initially bare TiN(100), then modified (N replaced by 2 O: 2.8 per nm²), recoil ejection of TiO from the surface, kick along the outward normal to the group TiO as a whole, which has 3 Ti-N and 2 Ti-O bonds to the surface and whose Ti lies 1.64 Å below the highest atom, 0.71 nm² cell at 0 K, one trajectory after a recoil of 6.981 eV
functional: r2SCAN molecular dynamics
outward normal displacement Δz of TiO at 13.03 fs: 0.580 Å
outward normal displacement Δz of TiO at 24.05 fs: 1.02 Å
outward normal displacement Δz of TiO at 40.03 fs: 1.53 Å
outward normal displacement Δz of TiO at 59.68 fs: 2.02 Å
outward normal displacement Δz of TiO at 84.94 fs: 2.51 Å
outward normal displacement Δz of TiO at 115.82 fs: 3.01 Å